r2SCAN+rVV10 run on Au2MgS2 (I4/mmm) finished: ρ = 7.88 g/cm^3, E_compound − E_competing phases = 274 meV atom⁻¹, crystal binding energy relative to isolated atoms = 3.56 eV per atom, density of states at the Fermi level = 0.09 per eV per atom
r2SCAN+rVV10 run on ZnMnSb2 (P21/c) finished: ρ = 6.33 g/cm^3, crystal binding energy relative to isolated atoms = 2.71 eV per atom, density of states at the Fermi level = 0.068 per eV per atom
DFT-r2SCAN run on Mo3HfO6 (P21/c) finished: ρ = 7.72 g/cm^3, E_compound − E_competing phases = 135 meV atom⁻¹, crystal binding energy relative to isolated atoms = 6.30 eV per atom, density of states at the Fermi level = 0.21 per eV per atom
r2SCAN+rVV10 run on nickel sulphide (Pmma) finished: ρ = 4.50 g/cm^3, crystal binding energy relative to isolated atoms = 4.27 eV per atom, density of states at the Fermi level = 0.369 per eV per atom [measured: NiS (millerite, R3m): cohesive energy = 4.12 eV per atom; NiS (phase not stated): density = 5.3 g/cm³]
DFT-r2SCAN run on TaMgO (Cm), spin polarisation off finished: ρ = 9.78 g/cm^3, crystal binding energy relative to isolated atoms = 6.06 eV per atom, density of states at the Fermi level = 0.366 per eV per atom
DFT-r2SCAN run on TeO2 (Pbcn) finished: ρ = 4.96 g/cm^3, E_compound − E_competing phases = 18 meV atom⁻¹, crystal binding energy relative to isolated atoms = 3.69 eV per atom [measured: TeO2 (P41212): cohesive energy = 3.57 eV per atom (heats of formation); TeO2 (paratellurite, P41212): density = 5.99 g/cm³ (298 K)]
DFT-r2SCAN run on Nb2BaK3As4 (Cm) finished: ρ = 3.89 g/cm^3, E_compound − E_competing phases = 93 meV atom⁻¹, crystal binding energy relative to isolated atoms = 3.64 eV per atom
DFT-r2SCAN run on W5SrSi3 (Imma) finished: ρ = 11.24 g/cm^3, E_compound − E_competing phases = 81 meV atom⁻¹, crystal binding energy relative to isolated atoms = 6.33 eV per atom, density of states at the Fermi level = 0.45 per eV per atom
r2SCAN+U run on HfNiCuO4 (P-1) finished: ρ = 7.94 g/cm^3, E_compound − E_competing phases = 75 meV atom⁻¹
r2SCAN+U run on FeSc3O6 (P-1) finished: ρ = 4.13 g/cm^3, E_compound − E_competing phases = 23 meV atom⁻¹
r2SCAN+U+rVV10 run on TiPbO2 (P4/mmm) finished: ρ = 7.80 g/cm^3, E_compound − E_competing phases = 585 meV atom⁻¹, density of states at the Fermi level = 0.25 per eV per atom
r2SCAN+U run on MoIn2O5 (C2/c) finished: ρ = 6.87 g/cm^3, E_compound − E_competing phases = 75 meV atom⁻¹
r2SCAN+rVV10 run on Ge2S5 (C2), spin polarisation off finished: ρ = 3.11 g/cm^3, crystal binding energy relative to isolated atoms = 3.67 eV per atom
DFT-r2SCAN run on Zr2CdO2 (I4/mmm) finished: ρ = 6.77 g/cm^3, E_compound − E_competing phases = 150 meV atom⁻¹, crystal binding energy relative to isolated atoms = 5.81 eV per atom, density of states at the Fermi level = 0.25 per eV per atom
DFT-r2SCAN run on MgCdZnO3 (Cm) finished: ρ = 6.45 g/cm^3, E_compound − E_competing phases = 93 meV atom⁻¹, crystal binding energy relative to isolated atoms = 3.99 eV per atom
DFT-r2SCAN run on K3Mn4Ta3O17 (P3m1) finished: ρ = 6.36 g/cm^3, E_compound − E_competing phases = 32 meV atom⁻¹, crystal binding energy relative to isolated atoms = 5.73 eV per atom
r2SCAN+U run on VMgO2 (C2/m) finished: ρ = 4.59 g/cm^3, E_compound − E_competing phases = 44 meV atom⁻¹
DFT-r2SCAN run on nickel(IV) oxide (Pnnm) finished: ρ = 5.89 g/cm^3, crystal binding energy relative to isolated atoms = 4.23 eV per atom, density of states at the Fermi level = 0.212 per eV per atom
r2SCAN+rVV10 run on Bi5Ta3 (P4/mmm) finished: ρ = 12.33 g/cm^3, E_compound − E_competing phases = 339 meV atom⁻¹, crystal binding energy relative to isolated atoms = 4.38 eV per atom, density of states at the Fermi level = 0.68 per eV per atom
DFT-r2SCAN run on Mo7NbSi16 (P4/mmm) finished: ρ = 6.22 g/cm^3, crystal binding energy relative to isolated atoms = 5.48 eV per atom, density of states at the Fermi level = 0.159 per eV per atom
DFT-r2SCAN run on VSrO3 (P-3m1) finished: ρ = 5.31 g/cm^3, E_compound − E_competing phases = 28 meV atom⁻¹, crystal binding energy relative to isolated atoms = 6.01 eV per atom, density of states at the Fermi level = 0.25 per eV per atom
r2SCAN+rVV10 run on PtGeF8 (C2/c), spin polarisation off finished: ρ = 5.87 g/cm^3, crystal binding energy relative to isolated atoms = 3.73 eV per atom
DFT-r2SCAN run on AlCo2Li (I4/mmm) finished: ρ = 5.39 g/cm^3, E_compound − E_competing phases = 198 meV atom⁻¹, crystal binding energy relative to isolated atoms = 3.73 eV per atom, density of states at the Fermi level = 0.26 per eV per atom
DFT-r2SCAN run on V2NbO3 (P4/mmm) finished: ρ = 6.10 g/cm^3, E_compound − E_competing phases = 71 meV atom⁻¹, crystal binding energy relative to isolated atoms = 6.23 eV per atom, density of states at the Fermi level = 0.60 per eV per atom